Simulation summary

According to DFT (r2SCAN), ScV₂B₆ [P6/mmm, hexagonal] has a formation energy of -0.84 eV per atom.